Formula	Space group	Theory	Result
BaSc2F8	C2	r2SCAN	max. longitudinal piezo coefficient e 0.63 C/m2; maximum d$_{33}$ over all directions 10.3 pC/N; maximum shear piezoelectric response d$_{shear}$ 22.2 pC/N; absolute hydrostatic piezoelectric constant d$_{h}$ 5.8 pC/N; maximum longitudinal piezoelectric voltage coefficient 113 mV m/N; maximum piezoelectric coupling k² for the thickness mode 5.8 %
BaSrMgP2	Cmc21	r2SCAN+rVV10 and r2SCAN	max. longitudinal piezo coefficient e 0.42 C/m2; maximum d$_{33}$ over all directions 9.6 pC/N; maximum shear piezoelectric response d$_{shear}$ 19.6 pC/N; absolute hydrostatic piezoelectric constant d$_{h}$ 2.4 pC/N; maximum longitudinal piezoelectric voltage coefficient 70.2 mV m/N; maximum piezoelectric coupling k² for the thickness mode 2.0 %
NbOI3	C2	r2SCAN+rVV10 and r2SCAN	max. longitudinal piezo coefficient e 2.61 C/m2; maximum d$_{33}$ over all directions 39.2 pC/N; maximum shear piezoelectric response d$_{shear}$ 37.8 pC/N; absolute hydrostatic piezoelectric constant d$_{h}$ 24.4 pC/N; maximum longitudinal piezoelectric voltage coefficient 197 mV m/N; maximum piezoelectric coupling k² for the thickness mode 50.1 %
Li3Nb4O12	P1	r2SCAN and HSE06	max. longitudinal piezo coefficient e 5.06 C/m2; maximum d$_{33}$ over all directions 50.0 pC/N; maximum shear piezoelectric response d$_{shear}$ 107 pC/N; absolute hydrostatic piezoelectric constant d$_{h}$ 10.6 pC/N; maximum longitudinal piezoelectric voltage coefficient 92.5 mV m/N; maximum piezoelectric coupling k² for the thickness mode 36.1 %
Ba2ScAlSe5	Cmc21	r2SCAN+rVV10 and r2SCAN	max. longitudinal piezo coefficient e 0.12 C/m2; maximum d$_{33}$ over all directions 7.8 pC/N; maximum shear piezoelectric response d$_{shear}$ 14.3 pC/N; absolute hydrostatic piezoelectric constant d$_{h}$ 2.4 pC/N; maximum longitudinal piezoelectric voltage coefficient 66.6 mV m/N; maximum piezoelectric coupling k² for the thickness mode 0.2 %
orthorhombic Mg$_{2}$GaPN$_{4}$	Pmn2$_{1}$	r2SCAN	max. longitudinal piezo coefficient e 1.23 C/m2; maximum d$_{33}$ over all directions 5.4 pC/N; maximum shear piezoelectric response d$_{shear}$ 7.7 pC/N; absolute hydrostatic piezoelectric constant d$_{h}$ 0.1 pC/N; maximum longitudinal piezoelectric voltage coefficient 60.0 mV m/N; maximum piezoelectric coupling k² for the thickness mode 5.5 %
monoclinic potassium lanthanum tetraphosphate	P2$_{1}$	r2SCAN	max. longitudinal piezo coefficient e 0.35 C/m2; maximum d$_{33}$ over all directions 5.0 pC/N; maximum shear piezoelectric response d$_{shear}$ 6.0 pC/N; absolute hydrostatic piezoelectric constant d$_{h}$ 4.9 pC/N; maximum longitudinal piezoelectric voltage coefficient 76.3 mV m/N; maximum piezoelectric coupling k² for the thickness mode 2.3 %
AuAl5S8	F-43m	r2SCAN	max. longitudinal piezo coefficient e 0.15 C/m2; maximum d$_{33}$ over all directions 1.4 pC/N; maximum shear piezoelectric response d$_{shear}$ 2.4 pC/N; absolute hydrostatic piezoelectric constant d$_{h}$ 0.0 pC/N; maximum longitudinal piezoelectric voltage coefficient 13.9 mV m/N; maximum piezoelectric coupling k² for the thickness mode 0.1 %
Pr4O4(PO4)Cl	Pmn21	r2SCAN	max. longitudinal piezo coefficient e 0.71 C/m2; maximum d$_{33}$ over all directions 11.0 pC/N; maximum shear piezoelectric response d$_{shear}$ 29.0 pC/N; absolute hydrostatic piezoelectric constant d$_{h}$ 0.5 pC/N; maximum longitudinal piezoelectric voltage coefficient 63.8 mV m/N; maximum piezoelectric coupling k² for the thickness mode 2.2 %
monoclinic magnesium iron chromium oxide (MgFeCr$_{4}$O$_{8}$)	Cm	r2SCAN+U and HSE06	max. longitudinal piezo coefficient e 0.20 C/m2; maximum d$_{33}$ over all directions 1.1 pC/N; maximum shear piezoelectric response d$_{shear}$ 3.0 pC/N; absolute hydrostatic piezoelectric constant d$_{h}$ 0.1 pC/N; maximum longitudinal piezoelectric voltage coefficient 10.6 mV m/N; maximum piezoelectric coupling k² for the thickness mode 0.1 %
LaZnAl11O19	P63mc	r2SCAN	max. longitudinal piezo coefficient e 0.53 C/m2; maximum d$_{33}$ over all directions 1.8 pC/N; maximum shear piezoelectric response d$_{shear}$ 1.8 pC/N; absolute hydrostatic piezoelectric constant d$_{h}$ 1.1 pC/N; maximum longitudinal piezoelectric voltage coefficient 17.0 mV m/N; maximum piezoelectric coupling k² for the thickness mode 0.8 %
tetragonal zinc tin sulfide (Zn$_{2}$SnS$_{4}$)	I-42m	r2SCAN	max. longitudinal piezo coefficient e 0.19 C/m2; maximum d$_{33}$ over all directions 2.6 pC/N; maximum shear piezoelectric response d$_{shear}$ 6.5 pC/N; absolute hydrostatic piezoelectric constant d$_{h}$ 0.0 pC/N; maximum longitudinal piezoelectric voltage coefficient 34.0 mV m/N; maximum piezoelectric coupling k² for the thickness mode 0.5 %
Zn2Mn3O8	P63mc	r2SCAN+U and HSE06	max. longitudinal piezo coefficient e 0.15 C/m2; maximum d$_{33}$ over all directions 0.3 pC/N; maximum shear piezoelectric response d$_{shear}$ 0.4 pC/N; absolute hydrostatic piezoelectric constant d$_{h}$ 1.2 pC/N; maximum longitudinal piezoelectric voltage coefficient 2.8 mV m/N; maximum piezoelectric coupling k² for the thickness mode 0.1 %
Ga5P3Se2S	Pmm2	r2SCAN	max. longitudinal piezo coefficient e 0.23 C/m2; maximum d$_{33}$ over all directions 2.0 pC/N; maximum shear piezoelectric response d$_{shear}$ 4.9 pC/N; absolute hydrostatic piezoelectric constant d$_{h}$ 1.0 pC/N; maximum longitudinal piezoelectric voltage coefficient 21.2 mV m/N; maximum piezoelectric coupling k² for the thickness mode 0.4 %
monoclinic ordered Sr$_{0.25}$Ca$_{0.75}$VO$_{3}$	Pm	r2SCAN+U and HSE06	max. longitudinal piezo coefficient e 1.92 C/m2; maximum d$_{33}$ over all directions 7.6 pC/N; maximum shear piezoelectric response d$_{shear}$ 11.9 pC/N; absolute hydrostatic piezoelectric constant d$_{h}$ 3.1 pC/N; maximum longitudinal piezoelectric voltage coefficient 12.6 mV m/N; maximum piezoelectric coupling k² for the thickness mode 1.9 %
trigonal Li$_{2}$EuSiO$_{4}$	P3$_{1}$21	PBEsol+U	max. longitudinal piezo coefficient e 0.17 C/m2; maximum d$_{33}$ over all directions 1.6 pC/N; maximum shear piezoelectric response d$_{shear}$ 3.3 pC/N; absolute hydrostatic piezoelectric constant d$_{h}$ 0.0 pC/N; maximum longitudinal piezoelectric voltage coefficient 19.7 mV m/N; maximum piezoelectric coupling k² for the thickness mode 0.2 %
tetragonal Ca$_{4}$SbPO	I4mm	r2SCAN	max. longitudinal piezo coefficient e 0.71 C/m2; maximum d$_{33}$ over all directions 8.5 pC/N; maximum shear piezoelectric response d$_{shear}$ 8.2 pC/N; absolute hydrostatic piezoelectric constant d$_{h}$ 4.8 pC/N; maximum longitudinal piezoelectric voltage coefficient 62.9 mV m/N; maximum piezoelectric coupling k² for the thickness mode 3.9 %
orthorhombic ZnGaON	Pca2$_{1}$	r2SCAN	max. longitudinal piezo coefficient e 0.91 C/m2; maximum d$_{33}$ over all directions 4.7 pC/N; maximum shear piezoelectric response d$_{shear}$ 7.3 pC/N; absolute hydrostatic piezoelectric constant d$_{h}$ 0.6 pC/N; maximum longitudinal piezoelectric voltage coefficient 45.9 mV m/N; maximum piezoelectric coupling k² for the thickness mode 2.8 %
tetragonal nickel aluminum chromium oxide (NiAlCrO$_{4}$)	P4$_{1}$22	r2SCAN+U and HSE06	max. longitudinal piezo coefficient e 0.00 C/m2; maximum d$_{33}$ over all directions 0.0 pC/N; maximum shear piezoelectric response d$_{shear}$ 0.2 pC/N; absolute hydrostatic piezoelectric constant d$_{h}$ 0.0 pC/N; maximum longitudinal piezoelectric voltage coefficient 0.0 mV m/N; maximum piezoelectric coupling k² for the thickness mode 0.0 %
monoclinic Ag$_{4}$HgGe$_{2}$S$_{7}$	Cc	r2SCAN	max. longitudinal piezo coefficient e 0.59 C/m2; maximum d$_{33}$ over all directions 17.4 pC/N; maximum shear piezoelectric response d$_{shear}$ 31.5 pC/N; absolute hydrostatic piezoelectric constant d$_{h}$ 7.2 pC/N; maximum longitudinal piezoelectric voltage coefficient 123 mV m/N; maximum piezoelectric coupling k² for the thickness mode 3.0 %
Na2S4O6·2H2O	C2	r2SCAN	max. longitudinal piezo coefficient e 0.28 C/m2; maximum d$_{33}$ over all directions 11.8 pC/N; absolute hydrostatic piezoelectric constant d$_{h}$ 5.4 pC/N; maximum longitudinal piezoelectric voltage coefficient 240 mV m/N; maximum piezoelectric coupling k² for the thickness mode 4.8 %; thin-film piezo coefficient e31f (max.) 0.22 C/m2
tetragonal intermetallic CsGa$_{3}$	I-4m2	r2SCAN	max. longitudinal piezo coefficient e 0.16 C/m2; maximum d$_{33}$ over all directions 2.5 pC/N; maximum shear piezoelectric response d$_{shear}$ 6.6 pC/N; absolute hydrostatic piezoelectric constant d$_{h}$ 0.0 pC/N; maximum longitudinal piezoelectric voltage coefficient 9.2 mV m/N; maximum piezoelectric coupling k² for the thickness mode 0.1 %
orthorhombic calcium ruthenium oxide (Ca$_{2}$Ru$_{2}$O$_{7}$)	Ima2	r2SCAN and HSE06	max. longitudinal piezo coefficient e 0.59 C/m2; maximum d$_{33}$ over all directions 2.1 pC/N; maximum shear piezoelectric response d$_{shear}$ 3.3 pC/N; absolute hydrostatic piezoelectric constant d$_{h}$ 1.4 pC/N; maximum longitudinal piezoelectric voltage coefficient 7.9 mV m/N; maximum piezoelectric coupling k² for the thickness mode 0.4 %
orthorhombic strontium magnesium tin oxide (Sr$_{2}$MgSnO$_{5}$)	Cmc2$_{1}$	r2SCAN	max. longitudinal piezo coefficient e 1.20 C/m2; maximum d$_{33}$ over all directions 22.8 pC/N; maximum shear piezoelectric response d$_{shear}$ 21.2 pC/N; absolute hydrostatic piezoelectric constant d$_{h}$ 17.2 pC/N; maximum longitudinal piezoelectric voltage coefficient 173 mV m/N; maximum piezoelectric coupling k² for the thickness mode 16.7 %
Co4SnSe8	F-43m	r2SCAN	max. longitudinal piezo coefficient e 0.06 C/m2; maximum d$_{33}$ over all directions 0.7 pC/N; maximum shear piezoelectric response d$_{shear}$ 1.2 pC/N; absolute hydrostatic piezoelectric constant d$_{h}$ 0.0 pC/N; maximum longitudinal piezoelectric voltage coefficient 4.2 mV m/N; maximum piezoelectric coupling k² for the thickness mode 0.0 %
rhombohedral ordered Mg$_{0.5}$Zn$_{0.5}$Te$_{0.5}$Se$_{0.5}$	R3m	r2SCAN+rVV10 and r2SCAN	max. longitudinal piezo coefficient e 0.17 C/m2; maximum d$_{33}$ over all directions 3.0 pC/N; maximum shear piezoelectric response d$_{shear}$ 4.5 pC/N; absolute hydrostatic piezoelectric constant d$_{h}$ 0.3 pC/N; maximum longitudinal piezoelectric voltage coefficient 40.2 mV m/N; maximum piezoelectric coupling k² for the thickness mode 0.5 %
monoclinic CaLaCrTaO$_{6}$	Pc	r2SCAN+U and HSE06	max. longitudinal piezo coefficient e 0.33 C/m2; maximum d$_{33}$ over all directions 3.5 pC/N; maximum shear piezoelectric response d$_{shear}$ 6.2 pC/N; absolute hydrostatic piezoelectric constant d$_{h}$ 2.7 pC/N; maximum longitudinal piezoelectric voltage coefficient 14.0 mV m/N; maximum piezoelectric coupling k² for the thickness mode 0.3 %
Ti3GeO8	C222	r2SCAN	max. longitudinal piezo coefficient e 0.31 C/m2; maximum d$_{33}$ over all directions 1.7 pC/N; maximum shear piezoelectric response d$_{shear}$ 5.4 pC/N; absolute hydrostatic piezoelectric constant d$_{h}$ 0.0 pC/N; maximum longitudinal piezoelectric voltage coefficient 7.0 mV m/N; maximum piezoelectric coupling k² for the thickness mode 0.2 %
rhombohedral zinc aluminum oxide (ZnAl$_{10}$O$_{16}$)	R3m	r2SCAN	max. longitudinal piezo coefficient e 0.19 C/m2; maximum d$_{33}$ over all directions 0.6 pC/N; maximum shear piezoelectric response d$_{shear}$ 1.2 pC/N; absolute hydrostatic piezoelectric constant d$_{h}$ 0.1 pC/N; maximum longitudinal piezoelectric voltage coefficient 8.4 mV m/N; maximum piezoelectric coupling k² for the thickness mode 0.1 %
tetragonal BaGe$_{2}$As$_{2}$	P4$_{2}$mc	r2SCAN+rVV10 and r2SCAN	max. longitudinal piezo coefficient e 0.03 C/m2; maximum d$_{33}$ over all directions 0.3 pC/N; maximum shear piezoelectric response d$_{shear}$ 1.2 pC/N; absolute hydrostatic piezoelectric constant d$_{h}$ 0.7 pC/N; maximum longitudinal piezoelectric voltage coefficient 1.9 mV m/N; maximum piezoelectric coupling k² for the thickness mode 0.0 %
monoclinic Cu$_{2}$CdGeSe$_{2}$S$_{2}$	C2	r2SCAN	max. longitudinal piezo coefficient e 0.17 C/m2; maximum d$_{33}$ over all directions 2.4 pC/N; maximum shear piezoelectric response d$_{shear}$ 5.1 pC/N; absolute hydrostatic piezoelectric constant d$_{h}$ 0.2 pC/N; maximum longitudinal piezoelectric voltage coefficient 21.3 mV m/N; maximum piezoelectric coupling k² for the thickness mode 0.2 %
tetragonal chromium tin vanadium oxide (CrSnVO$_{6}$)	P4$_{2}$nm	r2SCAN+U and HSE06	max. longitudinal piezo coefficient e 1.00 C/m2; maximum d$_{33}$ over all directions 3.6 pC/N; maximum shear piezoelectric response d$_{shear}$ 7.4 pC/N; absolute hydrostatic piezoelectric constant d$_{h}$ 3.6 pC/N; maximum longitudinal piezoelectric voltage coefficient 11.0 mV m/N; maximum piezoelectric coupling k² for the thickness mode 0.9 %